{"formula": "AuAsO4", "sg": "C2/c", "case": "(11-1) surface", "xc": "r²SCAN", "E_surf [J m-2]": 0.53}
{"formula": "MgBeSe₂ (magnesium beryllium selenide)", "sg": "I4̄2d, tetragonal", "xc": "the Wannier-Mott model (on r2SCAN's masses and permittivity)", "remark": "by the Wannier-Mott model", "theoretical E_b of the optical-gap exciton [eV]": 0.12}
{"formula": "Ga₂Si₂O₇", "sg": "C2/c, monoclinic", "xc": "r²SCAN", "compression modulus [GPa]": 129}
{"formula": "(001) MgCdGe₂P₄ surface", "sg": "I4̄, tetragonal", "xc": "r²SCAN", "E_surf [J m-2]": 0.90}
{"formula": "Ca12Be17O29", "sg": "F-43m", "xc": "r²SCAN", "mass density [g/cm3]": 2.68, "energy above the lowest-energy combination of other phases [meV per atom]": 21, "atomisation energy per atom [eV atom⁻¹]": 6.02}
{"formula": "Sr6Ni", "sg": "Pnma", "xc": "GGA-PBEsol", "compression modulus [GPa]": 14}
{"formula": "ScTe (scandium telluride)", "sg": "Fm3̄m, cubic", "xc": "r²SCAN", "formation energy [eV atom⁻¹]": -1.26}
{"formula": "SrPd₂Ge₂ (strontium palladium germanide)", "sg": "I4/mmm, tetragonal", "xc": "r2SCAN+rVV10", "magnetization M [μB per atom]": 0.00}
{"formula": "HfSi₂O₆", "sg": "C2/c, monoclinic", "case": "temperature: 300", "xc": "Boltzmann equation in PET-MAD, on a structure that the potential relaxed and DFT didn't", "wave-like tunneling fraction of κ_L at 300 K from the Boltzmann transport equation with a machine learning potential [%]": 3.00, "proportion of heat-carrying phonon scattering due to 4-phonon interactions at 300 K (Peierls-Boltzmann equation, machine-learning force field) [%]": 12.0, "Λ_50 at 300 K (phonon BTE, MLIP) [nm]": 35.9, "κ_lat (a axis, 300 K, MLIP-BTE) [W/mK]": 7.36, "κ_lat along the b axis at 300 K from the phonon Boltzmann equation with a machine-learned potential [W/mK]": 7.80, "lattice thermal conductivity along [001] at 300 K obtained by solving the BTE with MLIP force constants [W/mK]": 12.44}
{"formula": "CaLa2Se4", "sg": "I-42d", "xc": "HSE", "theoretical bandgap [eV]": 2.60}
{"formula": "Ti₃ZnN (titanium zinc nitride)", "sg": "Cmcm, orthorhombic", "case": "compare: mixture", "xc": "GGA-PBEsol", "PBEsol equilibrium volume [Å3/atom]": 13.23, "PBEsol formation energy [eV atom⁻¹]": -0.993}
{"formula": "Al₂Te₂Se", "sg": "Imm2, orthorhombic", "xc": "r²SCAN", "magnetization M [μB per atom]": 0.00}
{"formula": "MnGaB", "sg": "Cmcm", "xc": "r²SCAN", "formation energy [eV atom⁻¹]": -0.15}
{"formula": "RbAl(SO₄)₂", "sg": "P3̄, trigonal", "xc": "r²SCAN", "magnetization M [μB per atom]": 0.00}
{"formula": "GaSnO₃ (gallium tin oxide)", "sg": "P3̄1m, trigonal", "xc": "GGA-PBEsol", "formation energy [eV atom⁻¹]": -1.62}
{"formula": "PtVO₄ (platinum vanadium oxide)", "sg": "Cmmm, orthorhombic", "xc": "r2SCAN+U", "shear modulus [GPa]": 113, "Young's modulus (Y) [GPa]": 297}
{"formula": "Zn₂Sn₂SbP₃", "sg": "C2, monoclinic", "xc": "r2SCAN+rVV10", "magnetization M [μB per atom]": 0.00}
{"formula": "RbNbF₆ (rubidium niobium fluoride)", "sg": "R3̄, rhombohedral", "xc": "r²SCAN", "magnetization M [μB per atom]": 0.00}
{"formula": "BaMg₂Al₂N₄ (barium magnesium aluminum nitride)", "sg": "Cm, monoclinic", "xc": "HSE", "theoretical bandgap [eV]": 3.34}
{"formula": "intermetallic SrIn₂Bi₂", "sg": "P6₃/mmc, hexagonal", "case": "without spin polarization", "xc": "r2SCAN+rVV10", "compression modulus [GPa]": 37}
{"formula": "Ca₂Pd₄Ge₃ (calcium palladium germanide)", "sg": "Cmce, orthorhombic", "case": "(131) surface", "xc": "r²SCAN", "E_surf [J m-2]": 0.97}
{"formula": "GaAl₄Sb₅ (gallium aluminum antimonide)", "sg": "Imm2, orthorhombic", "xc": "r2SCAN+rVV10", "compression modulus [GPa]": 57}
{"formula": "Ce₈Gd₂O₁₉ (cerium gadolinium oxide)", "sg": "P4̄m2, tetragonal", "xc": "r2SCAN+U", "shear modulus [GPa]": 72, "Young's modulus (Y) [GPa]": 190}
{"formula": "Zn₃Te₂S", "sg": "Cc, monoclinic", "xc": "r2SCAN with spin-orbit coupling", "Δ_SO (r2SCAN+SOC) [eV]": 0.628, "spin splitting at the top of the valence band with the r2SCAN meta-GGA [meV]": 0.000, "coefficient of the k-linear term in the valence-band-edge spin splitting calculated with r2SCAN [eV Å]": 0.16, "proportion of Rashba-type spin texture at the VB edge calculated with r²SCAN [%]": 42, "fraction of the valence-band-edge spin texture along a single axis (r2SCAN) [%]": 99}